Calculated properties

## Ti2Si (titanium silicide) (space group No. 194)
WC results
remark: doubtful: it includes the strain energy of another functional's geometry
energy per atom referenced to the P-62m structure: 48.00 meV per atom